A surface Rh atom (bonded to 9 Rh, and to O of the adsorbate; level with the adsorbate-free surface's top heavy atom) beside intact adsorbed RuO4 on adsorbate-free Rh(111) (θ = 1.01 nm⁻²) was studied in r2SCAN on r2SCAN+rVV10 geometries (remark: partly dissociated, with a bond stretched by over 18%; at best metastable, as a reacted form is lower), where its Bader charge of Rh (ground state) equals 0.10 e and its Bader charge of Rh (with the core hole, counting its charge) equals -0.03 e.